{"formula": "amorphous ternary oxide containing indium and zinc in a mole ratio of 1 to 5", "case": "H atom (neighbours Zn at 1.73 Å (which has 4 O), Zn at 1.76 Å (4 O); nearest O at 2.44 and 2.47 Å) at interstitial H (charge 0; as H on metal; nearest metals Zn at 1.7 Å, Zn at 1.8 Å, Zn at 2.9 Å, Zn at 3.2 Å and Zn at 3.2 Å)", "xc": "DFT-r2SCAN", "remark": "a learned potential made the glass; this form is never the stable one in HSE06", "one-third of the trace of the ¹H hyperfine tensor [MHz]": 568, "A_min(¹H) (hyperfine principal value of smallest magnitude) [MHz]": 568, "¹H hyperfine interaction along the principal axis of second-strongest coupling [MHz]": 569, "strongest principal hyperfine coupling to the hydrogen-1 nucleus [MHz]": 569}
{"formula": "hydrogen-passivated Si(100)-2×1 surface with a single H on every dimer atom", "case": "C atom (in C2H5; bonded to 3 H and C) of reacted C2H4 (turned into C2H5 (with H from the slab, on Si)), 0.85 nm⁻² coverage", "xc": "r2SCAN on r2SCAN+rVV10 geometries", "remark": "other products may be lower", "ground-state Bader charge of C [e]": 0.08, "Bader charge of C with the core hole (hole charge included) [e]": -1.11, "core-hole-induced increase in the adsorbate's Bader electron count (overestimates CT)": 0.20}
{"formula": "monoclinic ZrO2", "sg": "P2_1/c, #14", "case": "fluorine interstitial, spin magnetic moments of 1 and 0 μB in charge states 0 and -1, respectively, metastable in charge state -1", "xc": "DFT-HSE06", "remark": "such values missed their lab check", "full width at half maximum of the emission band at 0 K for electron capture at charge 0 [eV]": 0.66}
{"formula": "amorphous mixed oxide of indium, gallium and zinc in the atomic proportions 3:1:1", "case": "Zn atom (bonded to 4 O; 3.71 Å from the defect) at an O vacancy holding two H (charge +2; as one H on metal and a hydroxyl; the missing O was bonded to 3 In and 1 Ga; nearest metals Ga at 1.7 Å, In at 2.3 Å, In at 2.6 Å, In at 2.9 Å and In at 3.3 Å)", "xc": "HSE06 on r2SCAN geometries", "remark": "such values missed their lab check; a learned potential made the glass", "⁶⁷Zn quadrupole coupling C_Q (eQV_zz/h) [MHz]": 35.8}
{"formula": "gas-phase dissociation GeCl3(NMe2) → GeCl2(NMe2) + Cl", "xc": "B2GP-PLYP-D3(BJ)//ωB97X-D3(BJ)", "remark": "not checked against measurements", "bond dissociation energy (BDE) at 0 K [eV]": 3.75}
{"formula": "the gas-phase dissociation SnMe3(CH2SiMe3) → SnMe3 + CH2SiMe3", "xc": "r2SCAN-D4//ωB97X-D3(BJ)", "remark": "not checked against measurements", "bond dissociation energy (BDE) at 0 K [eV]": 2.73}
{"formula": "GeSi3", "sg": "P-4m2, #115", "case": "gold on the silicon site, ordered alloy, 2g site coordinated by 2 Si and 2 Ge (mean distance 2.38 Å), elemental reservoirs", "xc": "DFT-HSE06", "remark": "not checked against measurements", "ΔH_f (E_F = E_VBM + E_g/2) [eV]": 1.97, "lowest-formation-energy charge state at midgap [e]": 0.00, "defect formation energy at the valence band maximum (q = +1) [eV]": 1.77, "defect formation energy at the valence band maximum (q = 0) [eV]": 1.97, "defect formation energy at the valence band maximum (q = -1) [eV]": 2.55}
{"formula": "RhSi", "sg": "P2_13, #198", "case": "free-standing [100] nanowire (d = 1.06 nm), 32 atoms/cell, cell formula Rh16Si16", "xc": "PBEsol on rescaled r2SCAN geometries", "remark": "this method missed its lab check on elements' work functions", "work function [eV]": 4.81}
{"formula": "the gas-phase reaction LaCp2(NCO) → LaCp2 + NCO", "xc": "PBE0-D3(BJ)", "remark": "not checked against measurements", "BDE_298 [kJ/mol]": 501.3, "reaction entropy ΔS_r (298 K, 1 bar) [J/(mol K)]": 132}
{"formula": "β-Ga2O3", "sg": "C2/m", "case": "As on O's site, on the O site with 3 Ga neighbours at a mean 1.87 Å, net spin 1 μB at charge +2 and 0 μB at charge +1, in a metastable form at charge +2", "xc": "DFT-r2SCAN", "remark": "one charge is never the lowest (negative U)", "ΔQ (+2/+1) [amu^½ Å]": 2.63, "max. atomic displacement, +2/+1 [angstrom]": 0.15}
{"formula": "ZB GaAs", "case": "silicon–vacancy complex (Si_Ga–V_As), overall spin moment 1 μB when the defect charge is +1, 0 μB when it is 0", "xc": "DFT-r2SCAN", "remark": "one charge is never the lowest (negative U); such energies were too low in their lab check", "vertical luminescence energy for conduction-band electron capture, initial defect charge +1 [eV]": 0.55, "optical ionization energy (vertical) for hole detrapping from charge +1 [eV]": 0.41}
{"formula": "a 4-atom Mg cluster on bare α-Al2O3(0001)", "case": "unreacted with the surface", "xc": "DFT-PBEsol", "remark": "the same calculation in r2SCAN+rVV10 missed its lab check; the flat form isn't level", "energy of the heaped or upright form less the flat-lying form [eV]": 0.22}
{"formula": "alpha-GaN", "case": "rhodium on the gallium site, charge state +2", "xc": "DFT-HSE06", "remark": "from a small supercell, whose images affect the defect strongly", "Rh-N bond length (3 nearest N atoms) [angstrom]": 1.91, "Rh–N bond-stretching force constant (3 nearest N neighbours) [eV/Å²]": 11.2, "separation between rhodium and its 4th closest neighboring nitrogen atom [angstrom]": 1.94, "spring constant along the line from rhodium to the 4th closest nitrogen atom [eV/Å²]": 10.4}
{"formula": "3C-SiC", "sg": "F-43m, #216", "case": "iron on the silicon site, lowest-energy configuration for each charge state", "xc": "DFT-r2SCAN", "remark": "not checked against measurements", "one third of the trace of the isotropic elastic dipole tensor, Tr(P)/3, in the -1 charge state with the Fermi energy at the valence-band edge (positive if the defect expands the lattice) [eV]": 6.0}
{"formula": "CH2CNHC* → CH2CNC* + H* on Co/Si-terminated CoSi(100)", "xc": "r2SCAN+rVV10//rev-vdW-DF2", "remark": "the same calculation in rev-vdW-DF2 missed its lab check; the slab's lower magnetic state isn't used", "activation barrier relative to the adsorbed reactant [eV]": 1.51}
{"formula": "Ni2Si", "sg": "Pnma", "case": "F trapped at a vacancy of Si, F next to 10 Ni", "xc": "DFT-r2SCAN", "remark": "rough, from a coarse k-mesh", "Ω_rel [Å3]": -0.4}
{"formula": "clean Al(111) surface", "case": "Mo atom (in C5MoO5; bonded to 5 C, and to 3 Al of the surface) of the adsorbed product of the step Mo(CO)6 → Mo(CO)5* + CO*, 0.91 nm⁻² coverage", "xc": "PBEsol ΔSCF on r2SCAN+rVV10 geometries", "remark": "its lab check passed, but had no case like this; its calibration, in a metal, may not carry over; the product may have lower forms; less sure for a transition metal in a compound", "E_B(Mo 3d5/2) (E_F = 0, calibrated to one experimental line) [eV]": 228.35}
{"formula": "reaction Rh(acac)(CO)2* + O* → Rh(CO)2* + CH3C(O)2CHC(CH3)O* on Rh(211)", "case": "acac: acetylacetonate", "xc": "harmonic transition-state theory on rev-vdW-DF2", "remark": "this method missed its lab check on barriers", "log₁₀(k_1/s⁻¹), forward step, per site with θ = 1 for each adsorbed reactant, T = 200 °C": -9.5, "log₁₀(k_1/s⁻¹), forward step, per site with θ = 1 for each adsorbed reactant, T = 300 °C": -5.9, "log₁₀(k_1/s⁻¹), forward step, per site with θ = 1 for each adsorbed reactant, T = 400 °C": -3.3, "log10 of the reverse rate constant in s⁻¹ at 300 °C, per site at unit coverages": 1.0}
{"formula": "AlSb", "sg": "F-43m", "case": "P on Al's site, neutral, 1e20 defects/cm³", "xc": "HSE06 (partly with r2SCAN force constants) + T-matrix and Boltzmann transport", "remark": "the same calculation in r2SCAN missed its lab check; from a small supercell, whose images affect the defect strongly", "reduction in lattice thermal conductivity at 300 K [%]": 73, "increase in inverse thermal conductivity at 300 K [m K/kW]": 40}
{"formula": "GeAsSe", "sg": "Pnna, #52", "case": "tungsten interstitial", "xc": "DFT-HSE06", "remark": "this charge state isn't settled", "shortest W–Se bond length, q = +4 [angstrom]": 2.41, "shortest W–As bond length, q = +2 [angstrom]": 2.35, "shortest W–As bond length, q = +1 [angstrom]": 2.38, "shortest W–Ge bond length, q = 0 [angstrom]": 2.46, "shortest W–Se bond length, q = -1 [angstrom]": 2.24, "shortest W–Se bond length, q = -2 [angstrom]": 2.26}
{"formula": "reaction cyclo[CH(SiCl)CHCHCHCH]* → cyclo[CH(Si)CHCHCHCH]* + Cl* on Si-terminated NbSi2(10-12)", "xc": "harmonic transition-state theory on optB88-vdW//rev-vdW-DF2", "remark": "the same calculation in rev-vdW-DF2 missed its lab check on barriers; the barrier may be too low, as DFT didn't follow the whole path", "log₁₀ of the forward rate constant k_f (s⁻¹) at 200 °C": 7.0, "log₁₀ of the forward rate constant k_f (s⁻¹) at 300 °C": 7.9, "log₁₀ of the forward rate constant k_f (s⁻¹) at 400 °C": 8.5, "log10 of the reverse rate constant in s⁻¹ at 300 °C, per site at unit coverages": 3.0}
{"formula": "amorphous Si4O5N2", "case": "one NH3 molecule, at one cell's lowest site, centred 2.17 Å from the nearest atom of the undisturbed glass, closest contact N to Si 1.98 Å", "xc": "rev-vdW-DF2 on r2SCAN+rVV10 geometries", "remark": "not checked against measurements; a learned potential made the glass", "dissolution energy (referenced to the free gas, negative if favorable) [eV]": -1.06}
{"formula": "Cl–Ba pair (neutral atoms, isolated)", "case": "state: lowest found, energy reference: free atoms", "xc": "scalar-relativistic CCSD(T)", "remark": "not checked against measurements", "pair interaction energy at an interatomic distance of 0.9 Å [eV]": 259.2, "pair interaction energy at an interatomic distance of 1 Å [eV]": 179.2, "pair interaction energy at an interatomic distance of 1.1 Å [eV]": 124.3, "pair interaction energy at an interatomic distance of 1.2 Å [eV]": 85.08, "pair interaction energy at an interatomic distance of 1.3 Å [eV]": 58.07, "pair interaction energy at an interatomic distance of 1.4 Å [eV]": 39.61}
{"formula": "gas-phase dissociative ionization e⁻ + GaMe(OEt) → Ga(OEt) + CH3⁺ + 2 e⁻", "xc": "B2GP-PLYP-D3(BJ)//ωB97X-D3(BJ)", "remark": "not checked against measurements", "thermochemical reaction threshold ΔE(0 K) [eV]": 10.63}